* amorphous SiO2 with 4.1 OH groups/nm², surface O atom (bonded to Si, and to Sb of the adsorbate; 0.4 Å below the adsorbate-free surface's top heavy atom; one of 2 alike) beside the adsorbed product of the step O-H* + O-SbCl2* → (O)2SbCl* + HCl (earlier: SbCl3 binds at O-H and loses Cl as HCl), coverage 0.69 per nm²: r²SCAN ΔSCF on r²SCAN+rVV10 geometries (remark: its lab check passed, but had no case like this; one small patch, and a learned potential made the glass; the surface is metastable, as it has a lower form; the product may have lower forms; less sure, as electrons probably drifted into a level that the hole pulls down) EB(O 1s) (adsorbate-free surface E_vac = 0, calibrated to one experimental line) 537.42 eV, EB(O 1s) − EB(substrate O 1s) -0.79 eV, final-state term of ΔEB(O 1s) relative to the substrate peak -0.50 eV